Simulation summary

N4 Si2 Sn1 in Cc, no. 9, O substitutional on N (site 2 of 4), 1 of 16 replaced by GW (G₀W₀@r2SCAN) → calculated ε(lowest unoccupied) − ε(highest occupied) 1.189 eV
O6 Pb1 Ru2 Sn1 in R3, no. 146, neutral vacancy on the Ru sublattice (site 2 of 2), 30-atom cell, chemical potentials of the pure elements by PBEsol (remark: doubtful: it relaxed to a cell whose proportions differ from the given one's by over 8%) → formation energy -0.57 eV
Ge2 Si5 Sn7 in Imm2, no. 44, Al substitutional on Sn (site 6 of 7), 1 of 14 replaced by r2SCAN → substitution energy E_sub -0.09 eV
Cu3 In1 (0001) in P6_3/mmc, no. 194, film 8.6 angstroms in thickness by PBEsol → surface energy γ 1.21 J/m²
Pt4 Si3 Sr2 in C2, no. 5, neutral vacancy on the Pt sublattice (4-fold site), supercell of 36 atoms by r2SCAN+SOC (remark: doubtful: the cells may differ in a second way, such as a distortion that only some of them made, so their differences needn't come from the stated change) → N(E) within ~0.4 eV of EF 0.442 states/eV per atom
Mo2 Nb1 (0 0 1) in I4/mmm, no. 139, film 4.8 angstroms in thickness by r2SCAN+SOC → workfunction 3.60 eV
Pb3Zn2S2Te3 in Cm, (010) surface, 8.2 Å film by PBEsol → ionization potential 4.91 eV
Al8 As2 Bi1 P5 in Pm, no. 6 by MACE-MPA-0 (machine-learned potential) → enthalpy of formation -0.46 eV per atom
Al1 Hf2 Nb1 in P4/mmm, no. 123, neutral vacancy on the Hf sublattice, 32-atom cell, chemical potentials of the pure elements by r2SCAN → formation energy 2.66 eV
Ta3InB2 in P63/mmc, neutral In vacancy, 36-atom cell, from the pure elements by PET-OMat-S (machine-learned potential) → formation energy 2.26 eV
Sr2FeNbO6 in P21/c, (010) surface, 11.1 Å film by HSE06 (remark: not the ground state) → CBM depth below vacuum 3.49 eV
B1 Ga3 N2 P2 (11-20) in P3m1, no. 156, film 5.0 angstroms in thickness by WC → CBM depth below vacuum 4.40 eV
Co1 Ga2 (1 0 0) in I4/mmm, no. 139, film 4.0 angstroms in thickness by HSE06 (remark: doubtful) → N(E) within ~0.2 eV of EF 0.482 states/eV per atom
PtCu3 in Pm-3m by AM05 → N(E) within ~0.4 eV of EF 0.489 states/eV per atom
B2 Ti2 V1 in P4/mbm, no. 127 by PBEsol → N(E) within ~0.4 eV of EF 0.879 states/eV per atom
Ag4 Al1 Ga2 In1 S8 in C2/m, no. 12 by PET-OMAD-S (machine-learned potential) → volume 20.7 A^3/atom
ordered CdS0.2Se0.8 (1 0 0) in I-4m2, no. 119, film 4.3 angstroms in thickness by SCAN+rVV10 (remark: doubtful: it includes the strain energy of another functional's geometry) → surface energy γ 0.39 J/m²
Ca4 S3 (10-11) in R-3m, no. 166, film 3.4 angstroms in thickness by PBEsol → calculated band-gap energy 0.00 eV
Ge5 La2 Pd3 in C2/c, no. 15, neutral vacancy on the Ge sublattice (site 1 of 3), 40-atom cell, chemical potentials of the pure elements by r2SCAN → formation energy 1.04 eV
Co1 Ni1 Te2 Y6 in Pm, no. 6 by HSE12s → calculated band-gap energy 0.00 eV
VP2O7 in C2/c, Nb substituting for V, 1 in 4 by PBEsol → lattice parameter a 15.43 Å, unit cell dimension b 4.099 Å, c 9.719 Å, average distance from the impurity site to its closest neighbour 1.739 Å, atomic volume change ΔΩ/Ω0 0.304 %
As1 In1 Pd3 in P1, no. 1, neutral vacancy on the Pd sublattice (site 6 of 6), supercell of 30 atoms by PBEsol → N(E) within ~0.4 eV of EF 0.414 states/eV per atom
Cu5 Pt1 in P2/m, no. 10 by PET-OMAD-S (machine-learned potential) → isotropic shear modulus μ (Hill approximation) 54.63 GPa, E_VRH 147.8 GPa, VRH Poisson's ratio 0.353, longitudinal wave velocity of the polycrystalline aggregate 4.526 km/s, shear sound speed (polycrystalline) 2.157 km/s, Debye temperature from elastic constants 314.7 K
Al4 La3 Si6 in P-3m1, no. 164, neutral vacancy on the Al sublattice (site 1 of 2), supercell of 52 atoms by r2SCAN-L → N(E) within ~0.4 eV of EF 0.299 states/eV per atom